Simulation summary

According to r2SCAN+D3(BJ), B1 Se1 [R-3m] (at 4 GPa) has a me* of 0.32 m0.
According to PBEsol, Cl10 K1 Li1 Sn4 [I422] (at 4.5 GPa) (remark: doubtful: the result may have an error that comes from the set-up or the analysis) has a me* of 0.43 m0.
According to r2SCAN+D3(BJ), RhSi4O10 [P4/ncc] (remark: doubtful) has a me* of 4.14 m0.
According to TPSS, H12 O9 Te1 Zn1 [R3] (at 3 GPa) has a me* of 1.71 m0.
At the r²SCAN level, Al5NPAs3 [Imm2] shows a me* of 0.25 m0.
At the r²SCAN level, Au1 In1 S2 [P4₂/m] (remark: doubtful: it relaxed to a cell whose proportions differ from the given one's by over 8%) shows a me* of 0.95 m0.
According to HISS, MnAl2TiO6 [R3] (remark: not the ground state; doubtful) has a me* of 3.87 m0.
At the PBEsol level, brownmillerite-type Ca₂Al₂O₅ (at 4 GPa) shows a me* of 0.46 m0.
According to WC, Al3 B2 Ga1 N6 [P3m1] (remark: doubtful) has a me* of 0.41 m0.
At the vdW-DF level, In4GaScAs6 [Pmm2] shows a me* of 0.07 m0.
At the r2SCAN+rVV10 level, ScBN2 [Pmma] shows a me* of 0.33 m0.
At the HSE06 level, Ba2 Gd1 O6 Sb1 [Fm-3m] shows a me* of 0.37 m0.
According to PBEsol, Br2 Cs1 Na1 [P4/nmm] has a me* of 0.35 m0.
According to LDA, C₇H₈O₂Te [P-1] (at 2 GPa) has a me* of 1.67 m0.
At the optB88-vdW level, C₆H₁₈AlCl₃N₂ [Pnma] (+2% uniaxial strain along [100], other dimensions held) (remark: doubtful: the result may have an error that comes from the set-up or the analysis) shows a me* of 1.36 m0.
According to PBEsol, Nb1 O7 Pb2 Ta1 [Amm2] has a me* of 1.03 m0.